## adsorbed SiF2 on alpha-cristobalite SiO2(101), 4.9 single SiOH/nm², coverage 0.61 per nm², reacted: SiOHF2 (with OH from the surface, on Si)
RPBE-D3//r2SCAN+rVV10 results
remark: the same calculation in r2SCAN+rVV10 missed its lab check; other products may be lower
reactive adsorption energy relative to the gas-phase molecule (negative = exothermic): -1.46 eV